Calculated properties

We ran HSE06 on oxygen vacancy (V_O) close to the interface between amorphous SiO2 and amorphous InGaZnO4 (3.1 Å into the amorphous InGaZnO4 from interface 2) (remark: one site in one model; shallow levels aren't counted; a lower structure may be missing) and found that its stable defect charge at EF − EV = 0, with EV that of a-InGaZnO4 is 2 e and its q(EF = E_CBM), a-InGaZnO4 is 0.00 e.
When O vacancy with added N near the amorphous Al2O3/amorphous InGaZnO4 interface (0.4 Å into the amorphous Al2O3 from interface 2) is calculated with HISS (remark: one site in one model; shallow levels aren't counted; includes a wider rearrangement of the stack), the stable defect charge at EF − EV = 0, with EV that of a-InGaZnO4 is 4 e and the q(EF = E_CBM), a-InGaZnO4 is -1 e.